DFT results

DFT (r2SCAN) gives NbNi6Cu (space group No. 187) an occupation n_4d per Nb atom of 4.4, a barycentre of the filled part of the Nb 4d band referenced to the Fermi energy of -3.40 eV, an occupation n_3d per Ni atom of 8.9, a barycentre of the filled part of the Ni 3d band referenced to the Fermi energy of -1.89 eV, an occupation n_3d per Cu atom of 9.7 and a barycentre of the filled part of the Cu 3d band referenced to the Fermi energy of -2.83 eV. DFT (r2SCAN) gives Ti5Rh (space group No. 123) (remark: metallic, and in good metals electrons carry most of the heat) an electronic thermal conductivity κ_e at 300 K estimated using the Wiedemann-Franz law of 12 W/(m K), a B/G of 2.28, a speed of longitudinal sound waves of 5.97 km/s, a transverse sound velocity of 3.14 km/s, an average elastic wave velocity v_m of 3.51 km/s, a Debye temperature of 411 K and a κ_min of 1.1 W/(m K). DFT (r2SCAN) gives Zr2MnB2 (space group P4/mbm) an average net Bader charge per Zr atom of 1.50 e, an average net Bader charge per Mn atom of -0.07 e and an average net Bader charge per B atom of -1.47 e. r²SCAN+U predicts that Ra2La2Fe4O11 (space group No. 65) has a size of the spin moment per iron atom with spin-orbit interaction included of 3.80 μ_B. DFT (r2SCAN) gives Mg3Ag4Ga (space group No. 71) an abs. cross section per particle volume (small sphere in water, 400–700 nm) of 13 μm²/μm³ and an abs. cross section per particle volume (small sphere in water, 700–1350 nm) of 2.6 μm²/μm³. DFT (r2SCAN) gives Mg5InSn4 (space group No. 123) a plasma frequency of 9.66 eV, an rms band velocity at the Fermi level of 14.2 ×10⁵ m/s, a product of electrical resistivity ρ and carrier mean free path λ of 7.67 ×10⁻¹⁶ Ω m², a lowest free-carrier plasma energy of 9.10 eV, a maximum plasma energy ħω_p of 9.94 eV and a resistivity × MFP along the best axis of 7.21 ×10⁻¹⁶ Ω m². r²SCAN+U gives Fe3OF5 (space group No. 65) a compression modulus of 123 GPa. DFT (r2SCAN) predicts that Y4SnCBi (space group No. 63) has an elastic constant C44 of 24.1 GPa, an elastic constant C55 of 62.7 GPa and an elastic constant C66 of 24.4 GPa. r²SCAN+rVV10 shifted to the HSE06 gap predicts that C10H12N2O4S (space group No. 2) has an absorption threshold for vertical transitions at α = 1 μm⁻¹ of 3.64 eV, a computed onset–gap separation (E_onset − E_gap) of 0.10 eV, an absorption threshold for vertical transitions at α = 10 μm⁻¹ of 3.77 eV, a linear absorption coefficient (direct transitions, 589 nm) of 0.00 per μm and an ideal PCE at 0.5 μm absorber thickness (direct transitions only) of 0.7 %. DFT (r2SCAN) predicts that Ra2LaSbO6 (space group No. 225) has a volume per atom of 16.7 Å^3/atom. hybrid DFT (HSE06) predicts that Fe3O2(PO4)2 (space group No. 14) has a size of the largest magnetic moment inside any iron atomic sphere of 3.97 μ_B and a size of the largest magnetic moment inside any oxygen atomic sphere of 0.10 μ_B. DFT (r2SCAN) gives tin-119 Mössbauer spectra of SnV3S6 (space group No. 193) a Sn isomer shift δ (vs. CaSnO3 or SnO2) of 3.81 mm/s, a Sn quadrupole splitting of 0.22 mm/s, a V_zz(Sn) of -2.61 ×10²¹ V/m² and a tin electric field gradient (EFG) asymmetry parameter of 0.15. r²SCAN+rVV10 gives Na3TlTh2Te6 (space group No. 12) an occupation n_5s per Te atom of 1.7, a tellurium 5s band centre (filled states only, valence band top at zero) of -10.64 eV, an occupation n_5p per Te atom of 4.6 and a tellurium 5p band centre (filled states only, valence band top at zero) of -2.19 eV. DFT (r2SCAN) gives Sc3Ru2In3 (space group No. 189) a CIE L* of 78, a CIELAB a* (+ red, − green) of 4, a b* of 3 and a chroma C* of 5. DFT (r2SCAN) gives CaYP7O20 (space group C2/c) a B/G of 1.42, a speed of longitudinal sound waves of 5.76 km/s, a transverse sound velocity of 3.48 km/s, an average elastic wave velocity v_m of 3.84 km/s, a Debye temperature of 463 K and a κ_min of 1.2 W/(m K). r²SCAN + SOC gives SnV4S8 (space group No. 216) a vanadium orbital moment m_orb for S ∥ c of -0.021 μ_B and an orbital moment of V for a-axis magnetisation of -0.025 μ_B. r²SCAN shifted to the HSE06 gap predicts that Gd3NbO7 (space group No. 63) has a long-wavelength index of refraction of 2.12, an electronic dielectric constant of 4.47, an index of refraction at 589 nm of 2.17, a double refraction at long wavelengths of 0.029, an optical anisotropy Δn (589 nm) of 0.034 and an Abbe number of 31. r²SCAN+U shifted to the HSE06 gap gives Zn3Al4Cr2O12 (space group C2/m) a long-wavelength index of refraction of 1.85, an electronic dielectric constant of 3.42, an index of refraction at 589 nm of 1.87, a double refraction at long wavelengths of 0.047, an optical anisotropy Δn (589 nm) of 0.051 and an Abbe number of 50. DFT (r2SCAN) predicts that elemental rubidium (space group No. 70) has a plasma frequency of 3.70 eV, an rms band velocity at the Fermi level of 7.55 ×10⁵ m/s, a product of electrical resistivity ρ and carrier mean free path λ of 27.7 ×10⁻¹⁶ Ω m², a lowest free-carrier plasma energy of 3.65 eV, a maximum plasma energy ħω_p of 3.73 eV and a resistivity × MFP along the best axis of 27.3 ×10⁻¹⁶ Ω m². As measured, Rb (Im-3m) has a plasma energy of 3.65 eV (from optical plasma edge, core polarisation neglected). r²SCAN+rVV10 gives tin-119 Mössbauer spectra of Ba2Au4SnBi3 (space group No. 115) a Sn isomer shift δ (vs. CaSnO3 or SnO2) of 2.36 mm/s, a Sn quadrupole splitting of 1.10 mm/s, a V_zz(Sn) of -13.2 ×10²¹ V/m² and a tin electric field gradient (EFG) asymmetry parameter of 0.00. DFT (r2SCAN) gives Sc10Ge3Si3 (space group No. 189) a magnetic moment per atom of 0.00 μ_B/atom. DFT (r2SCAN) predicts that Hf4CuZn3 (space group No. 123) has a ⟨V_Bader⟩(Hf) of 16.3 Å^3, a ⟨V_Bader⟩(Cu) of 18.0 Å^3 and a ⟨V_Bader⟩(Zn) of 18.7 Å^3. DFT (r2SCAN) gives VW4Cr (space group No. 123) an abs(C_Q) for Cr of 3.54 MHz and a highest zero-field quadrupole resonance frequency of the Cr nuclei of 1.77 MHz. DFT (r2SCAN) predicts that ZrNbCu2Si4 (space group P4mm) has a CIE L* of 78, a CIELAB a* (+ red, − green) of 4, a b* of 2 and a chroma C* of 4.